Compound & Symmetry & Functional & Remark & Magnetic moment [μ_B/atom] \\
\hline
orthorhombic ZrTi2WN6 & Pmm2, orthorhombic & DFT-r2SCAN & - & 0.0 \\
rhombohedral La4Tc3O12 & R-3, rhombohedral & DFT-HSE06 & - & 0.0 \\
Gd3O4 & P-3m1 & DFT-r2SCAN & the magnetic order is undecided & 0.2 \\
orthorhombic SrZrNSF & Amm2, orthorhombic & DFT-r2SCAN & - & 0.0 \\
orthorhombic La3Fe2Si4 & Amm2, orthorhombic & DFT-r2SCAN & the magnetic order is undecided & 0.0 \\
cubic CsPbAsSe3 & P2_13, cubic & DFT-r2SCAN & - & 0.0 \\
hexagonal Ag2Zn2SiO5 & P6_3, hexagonal & DFT-r2SCAN & - & 0.0 \\
rhombohedral Cs3Na2Al3TiF18 & R3m, rhombohedral & DFT-r2SCAN & - & 0.0 \\